Simulation summary

At the r²SCAN level, Y8PtAs3Se4 (R-3m) shows a heat of formation of -1.89 eV/atom. According to r2SCAN+rVV10, Cs3Pr2SmTe6 (C2/m) has a heat of formation of -1.69 eV/atom.